| crystal | symmetry | case | method | remark | dislocation binding energy for a Fermi level 0.54 eV above the valence band maximum, positive if attractive [eV] | dislocation binding energy for a Fermi level 1.03 eV above the valence band maximum, positive if attractive [eV] |
|---|---|---|---|---|---|---|
| indium monophosphide | F-43m, #216 | carbon on the indium sublattice at the In-core 90° Shockley partial dislocation, Burgers vector 1/6⟨112⟩, line along ⟨110⟩, glide plane (111), core structure: glide set, with the double-period reconstruction, one defect per 16.7 Å of line | r2SCAN | this method missed its lab check in Si; the core shifts or is rebuilt, so it depends on the defects' spacing; includes the potential of a charged line, which depends on the cell | 1.60 | 1.51 |